Computed values

Q: What does DFT (r2SCAN) give for Sc2IrAl8 (P4/mmm)?
A: The bare conduction-electron plasma energy Ep is 4.55 eV, the lowest principal unscreened plasma frequency is 3.30 eV, the lowest-energy plasmon is 16.43 eV, the total solar absorptance of an opaque surface is 42 %, the light transmittance τv of a 10 nm layer is 18 % and the spectral width of the indefinite-permittivity range is 0.00 eV.

Q: What does DFT (r2SCAN) give for the lanthanum magnesium iridium antimonide La2MgIr3Sb4 (P-4m2, #115)?
A: The bare conduction-electron plasma energy Ep is 3.78 eV, the lowest principal unscreened plasma frequency is 2.63 eV, the lowest-energy plasmon is 15.55 eV, the total solar absorptance of an opaque surface is 51 %, the light transmittance τv of a 10 nm layer is 34 % and the spectral width of the indefinite-permittivity range is 0.00 eV.

Task: estimate the DFT (r2SCAN) result for the calcium magnesium phosphide Ca6Mg2P (Fm-3m, #225).
Answer: bare conduction-electron plasma energy Ep 2.93 eV, lowest-energy plasmon 9.82 eV, −ε′/ε″ (633 nm) 0.90, total solar absorptance of an opaque surface 43 %, light transmittance τv of a 10 nm layer 57 % and ⟨ε2^inter⟩ (800–2500 nm) 20

Task: estimate the DFT (r2SCAN) result for intermetallic Sc2Zn3In3 (P-6m2, #187).
Answer: bare conduction-electron plasma energy Ep 4.49 eV, lowest principal unscreened plasma frequency 4.24 eV, lowest-energy plasmon 12.76 eV, −ε′/ε″ (633 nm) 0.25, total solar absorptance of an opaque surface 38 % and light transmittance τv of a 10 nm layer 22 %

Task: estimate the DFT (r2SCAN) result for the molybdenum silicide MoSi (Pnma, #62).
Answer: bare conduction-electron plasma energy Ep 1.55 eV, lowest principal unscreened plasma frequency 1.11 eV, lowest-energy plasmon 22.18 eV, total solar absorptance of an opaque surface 46 %, light transmittance τv of a 10 nm layer 24 % and spectral width of the indefinite-permittivity range 0.00 eV

Q: What does DFT (r2SCAN) give for intermetallic FeNi4Rh4 (I4/mmm, #139)?
A: The bare conduction-electron plasma energy Ep is 4.68 eV, the lowest principal unscreened plasma frequency is 4.36 eV, the −ε′/ε″ (633 nm) is 0.58, the total solar absorptance of an opaque surface is 28 %, the light transmittance τv of a 10 nm layer is 15 % and the spectral width of the indefinite-permittivity range is 0.00 eV.

Q: What does DFT (r2SCAN) give for intermetallic BaAg2Al6 (P4/mmm, #123)?
A: The bare conduction-electron plasma energy Ep is 5.88 eV, the lowest principal unscreened plasma frequency is 3.36 eV, the lowest-energy plasmon is 12.09 eV, the −ε′/ε″ (633 nm) is 0.47, the total solar absorptance of an opaque surface is 25 % and the light transmittance τv of a 10 nm layer is 15 %.

Task: estimate the DFT (r2SCAN) result for Sc2Rh4GaAl (P4/mmm).
Answer: bare conduction-electron plasma energy Ep 2.91 eV, lowest-energy plasmon 15.29 eV, −ε′/ε″ (633 nm) 0.21, total solar absorptance of an opaque surface 46 %, light transmittance τv of a 10 nm layer 37 % and spectral width of the indefinite-permittivity range 0.00 eV

Task: estimate the DFT (r2SCAN) result for intermetallic Ba2RhPt3Sn4 (P-4m2, #115).
Answer: bare conduction-electron plasma energy Ep 4.02 eV, lowest principal unscreened plasma frequency 2.50 eV, lowest-energy plasmon 11.71 eV, −ε′/ε″ (633 nm) 0.53, total solar absorptance of an opaque surface 39 % and light transmittance τv of a 10 nm layer 36 %

Q: What does DFT (r2SCAN) give for intermetallic TiNiIrZn (F-43m, #216)?
A: The bare conduction-electron plasma energy Ep is 4.61 eV, the lowest-energy plasmon is 15.14 eV, the total solar absorptance of an opaque surface is 45 %, the light transmittance τv of a 10 nm layer is 23 % and the ⟨ε2^inter⟩ (800–2500 nm) is 30.

Q: What does DFT (r2SCAN) give for intermetallic Sc2Co3Rh (P63/mmc, #194)?
A: The bare conduction-electron plasma energy Ep is 2.64 eV, the lowest-energy plasmon is 10.06 eV, the total solar absorptance of an opaque surface is 40 %, the light transmittance τv of a 10 nm layer is 17 %, the spectral width of the indefinite-permittivity range is 0.00 eV and the ⟨ε2^inter⟩ (800–2500 nm) is 45.

Q: What does DFT (r2SCAN) give for Nb2VW8 (C2/m)?
A: The bare conduction-electron plasma energy Ep is 6.46 eV, the lowest principal unscreened plasma frequency is 6.14 eV, the lowest-energy plasmon is 15.40 eV, the −ε′/ε″ (633 nm) is 0.09, the total solar absorptance of an opaque surface is 36 % and the light transmittance τv of a 10 nm layer is 19 %.